Calculated properties

Ti2Pt2SnPb in P-4m2 | DFT-PBEsol | mixing enthalpy with respect to F-43m TiPtSn and F-43m TiPtPb -0.676 meV per atom